With ωB97M-V//ωB97X-D3(BJ), we obtain for the gas-phase dissociation SiPh(OMe)⁺ → SiPh⁺ + OCH3 (remark: not checked against measurements) a dissociation energy at 0 K of 3.34 eV.

With r2SCAN, we obtain for interstitial H in a non-crystalline In-Ga-Zn mixed oxide (In:Ga:Zn = 2:2:1 by moles of metal) (site average, EF at the conduction-band edge, referenced to ½H₂) (remark: a learned potential made the glass; not checked against measurements; some of its traps are shallow in r2SCAN, and may ionise in a larger cell) a defect formation energy E^f[X^q] for q = -1 of 0.79 eV.